DFT results

[r2SCAN+rVV10] bare bixbyite Y2O3(111), ligand transfer O* + SO2Cl2 → O-SO2Cl* + Cl*, which hands Cl to a top Y atom (originally bonded to 5 O), 1.94 nm² cell (remark: the saddle covers only a later part of the step): Bader charge of the reacting Y atom at the transition state = 2.21 e, Bader charge of the reacting O atom at the transition state = -1.36 e, Bader charge of the reacting S atom at the transition state = 3.15 e, Bader charge of the reacting Cl atom at the transition state = -0.58 e